Computed values

crystal; case; method; remark; segregation energy from a substitutional site in bulk Rh (negative if bound) [eV]
P at the Σ7 symmetric tilt GB with (321) boundary plane and [-111] rotation axis in fcc Rh; replacing Rh at the most compressed boundary site, coverage of one solute atom per 0.81 nm²; DFT (r2SCAN); this method missed its lab check; -0.18